DFT results

At the r²SCAN+rVV10//rev-vdW-DF2 level, the reaction Ru(cymene)(chd)(g) + 16 O2(g) → Ru(s) + 16 CO2(g) + 11 H2(g) (chd: 1,3-cyclohexadiene, cymene: p-cymene) (remark: this method missed its lab check, putting depositions too far uphill) shows a reaction energy (electronic) of -60.16 eV, a free energy change of the reaction at 200 °C, 1 bar of each gas of -67.29 eV, a free energy change of the reaction at 300 °C, 1 bar of each gas of -68.44 eV and a free energy change of the reaction at 400 °C, 1 bar of each gas of -69.63 eV.
At the rev-vdW-DF2 level, the reaction Ti(CH3CH(CH3)O)4(g) + 2 SiH2I2(g) → TiSi2(s) + 4 CH3C(CH3)O(g) + 2 H2(g) + 4 HI(g) (remark: this method missed its lab check, putting depositions too far uphill) shows a reaction energy (electronic) of 7.82 eV, a free energy change of the reaction at 200 °C, 1 bar of each gas of 2.13 eV, a free energy change of the reaction at 300 °C, 1 bar of each gas of 1.13 eV and a free energy change of the reaction at 400 °C, 1 bar of each gas of 0.13 eV.
According to rev-vdW-DF2, the reaction Ti(N(CH3)2)4(g) + 13 AlH(CH3)2(g) → Al3Ti(s) + 4 Al(N(CH3)2)(CH3)2(g) + 6 Al(CH3)3(g) + 13/2 H2(g) (remark: this method missed its lab check, putting depositions too far uphill) has a reaction energy (electronic) of -7.27 eV, a free energy change of the reaction at 200 °C, 1 bar of each gas of -6.94 eV, a free energy change of the reaction at 300 °C, 1 bar of each gas of -6.96 eV and a free energy change of the reaction at 400 °C, 1 bar of each gas of -6.96 eV.
At the RPBE//rev-vdW-DF2 level, the reaction 33/2 Mo(s) + MoHCp(CO)3(g) → 8 Mo2C(s) + 3/2 MoO2(s) + 3 H2(g) (remark: this method missed its lab check, putting depositions too far uphill) shows a reaction energy (electronic) of -5.79 eV, a free energy change of the reaction at 200 °C, 1 bar of each gas of -6.93 eV, a free energy change of the reaction at 300 °C, 1 bar of each gas of -7.00 eV and a free energy change of the reaction at 400 °C, 1 bar of each gas of -7.09 eV.
According to optB88-vdW//rev-vdW-DF2, the reaction 12 Al(CH3)2Cl(g) + ScBr3(g) → Al3Sc(s) + 6 Al(CH3)Cl2(g) + 3 AlBr(g) + 18 CH3(g) (remark: this method missed its lab check, putting depositions too far uphill) has a reaction energy (electronic) of 36.81 eV, a free energy change of the reaction at 200 °C, 1 bar of each gas of 26.64 eV, a free energy change of the reaction at 300 °C, 1 bar of each gas of 24.87 eV and a free energy change of the reaction at 400 °C, 1 bar of each gas of 23.11 eV.
At the rev-vdW-DF2 level, the reaction Ni(CH2CHCH2)Cp(g) + 1/3 Si3H8(g) → NiSi(s) + 8/5 CpH(g) + 23/15 H2(g) (remark: this method missed its lab check, putting depositions too far uphill) shows a reaction energy (electronic) of -1.47 eV, a free energy change of the reaction at 200 °C, 1 bar of each gas of -2.53 eV, a free energy change of the reaction at 300 °C, 1 bar of each gas of -2.73 eV and a free energy change of the reaction at 400 °C, 1 bar of each gas of -2.92 eV.
According to rev-vdW-DF2, the reaction 5 Rh(acac)3(g) + 3 SiHCl3(g) + 21/2 H2(g) → Rh5Si3(s) + 15 CH3CCH(g) + 15 CH2CO(g) + 9 HCl(g) + 15 H2O(g) (acac: acetylacetonate) (remark: this method missed its lab check, putting depositions too far uphill) has a reaction energy (electronic) of 47.67 eV, a free energy change of the reaction at 200 °C, 1 bar of each gas of 15.11 eV, a free energy change of the reaction at 300 °C, 1 bar of each gas of 8.83 eV and a free energy change of the reaction at 400 °C, 1 bar of each gas of 2.63 eV.
At the r²SCAN+rVV10//rev-vdW-DF2 level, the reaction 2 Ru(acac)2(CO)2(g) + 9 SiH2Cl2(g) → Ru2Si3(s) + 6 SiCl2(g) + 6 C2H2(g) + 12 CO(g) + 14 H2(g) + 6 HCl(g) (acac: acetylacetonate) (remark: this method missed its lab check, putting depositions too far uphill) shows a reaction energy (electronic) of 45.71 eV, a free energy change of the reaction at 200 °C, 1 bar of each gas of 19.52 eV, a free energy change of the reaction at 300 °C, 1 bar of each gas of 14.84 eV and a free energy change of the reaction at 400 °C, 1 bar of each gas of 10.14 eV.
At the rev-vdW-DF2 level, the reaction 3/4 WSi2(s) + WF6(g) → 7/4 W(s) + 3/2 SiF4(g) (remark: this method missed its lab check, putting depositions too far uphill) shows a reaction energy (electronic) of -3.95 eV, a free energy change of the reaction at 200 °C, 1 bar of each gas of -4.28 eV, a free energy change of the reaction at 300 °C, 1 bar of each gas of -4.35 eV and a free energy change of the reaction at 400 °C, 1 bar of each gas of -4.42 eV.
According to RPBE//rev-vdW-DF2, the reaction 2 Rh(acac)(CO)2(g) + 5 Al(CH3)3(g) → Rh2Al5(s) + 2 CH3CCC(CH3)O(g) + 13/2 C2H2(g) + 6 CO(g) + 17 H2(g) (acac: acetylacetonate) (remark: this method missed its lab check, putting depositions too far uphill) has a reaction energy (electronic) of 25.14 eV, a free energy change of the reaction at 200 °C, 1 bar of each gas of 7.07 eV, a free energy change of the reaction at 300 °C, 1 bar of each gas of 4.06 eV and a free energy change of the reaction at 400 °C, 1 bar of each gas of 1.02 eV.
According to rev-vdW-DF2, the reaction Rh(Me-amd)(CO)2(g) + 5/4 O2(g) → Rh(s) + 2 HCN(g) + 3 CO(g) + CH4(g) + 3/2 H2O(g) (Me-amd: N,N'-dimethylacetamidinate) (remark: this method missed its lab check, putting depositions too far uphill) has a reaction energy (electronic) of -0.54 eV, a free energy change of the reaction at 200 °C, 1 bar of each gas of -4.59 eV, a free energy change of the reaction at 300 °C, 1 bar of each gas of -5.35 eV and a free energy change of the reaction at 400 °C, 1 bar of each gas of -6.10 eV.
According to rev-vdW-DF2, the reaction Ru(PhEt)(chd)(g) → Ru(s) + 19/2 C(s) + 9/2 CH4(g) (PhEt: ethylbenzene, chd: 1,3-cyclohexadiene) (remark: this method missed its lab check, putting depositions too far uphill) has a reaction energy (electronic) of -5.49 eV, a free energy change of the reaction at 200 °C, 1 bar of each gas of -7.85 eV, a free energy change of the reaction at 300 °C, 1 bar of each gas of -8.28 eV and a free energy change of the reaction at 400 °C, 1 bar of each gas of -8.70 eV.
According to optB88-vdW//rev-vdW-DF2, the reaction MoO2(acac)2(g) + 4/3 AlH3(N(CH3)3)(g) → Mo(s) + 4/3 AlH2(acac)(g) + 4/3 N(CH3)3(g) + 10/3 CO(g) + 3 H2(g) (acac: acetylacetonate) (remark: this method missed its lab check, putting depositions too far uphill) has a reaction energy (electronic) of 4.63 eV, a free energy change of the reaction at 200 °C, 1 bar of each gas of -0.71 eV, a free energy change of the reaction at 300 °C, 1 bar of each gas of -1.66 eV and a free energy change of the reaction at 400 °C, 1 bar of each gas of -2.61 eV.
At the RPBE//rev-vdW-DF2 level, the reaction 3 Rh(CH2CHCH2)(CO)2(g) + 8 SiH3Cl(g) → Rh3Si4(s) + 3 CH3CHCH2(g) + 4 SiCl2(g) + 6 CO(g) + 21/2 H2(g) (remark: this method missed its lab check, putting depositions too far uphill) shows a reaction energy (electronic) of 2.57 eV, a free energy change of the reaction at 200 °C, 1 bar of each gas of -5.48 eV, a free energy change of the reaction at 300 °C, 1 bar of each gas of -7.02 eV and a free energy change of the reaction at 400 °C, 1 bar of each gas of -8.57 eV.
According to rev-vdW-DF2, the reaction Rh(CH2CHCH2)3(g) + 5/2 SiH2Cl2(g) → RhSi(s) + 3 CH3CHCH2(g) + 3/2 SiCl2(g) + 2 HCl(g) (remark: this method missed its lab check, putting depositions too far uphill) has a reaction energy (electronic) of -0.06 eV, a free energy change of the reaction at 200 °C, 1 bar of each gas of -2.39 eV, a free energy change of the reaction at 300 °C, 1 bar of each gas of -2.88 eV and a free energy change of the reaction at 400 °C, 1 bar of each gas of -3.37 eV.
According to optB88-vdW//rev-vdW-DF2, the reaction Ru(chd)(CO)3(g) + 6 AlH3(N(CH3)3)(g) → RuAl6(s) + C6H6(g) + 6 N(CH3)3(g) + 3 CO(g) + 10 H2(g) (chd: 1,3-cyclohexadiene) (remark: this method missed its lab check, putting depositions too far uphill) has a reaction energy (electronic) of 1.50 eV, a free energy change of the reaction at 200 °C, 1 bar of each gas of -6.95 eV, a free energy change of the reaction at 300 °C, 1 bar of each gas of -8.54 eV and a free energy change of the reaction at 400 °C, 1 bar of each gas of -10.15 eV.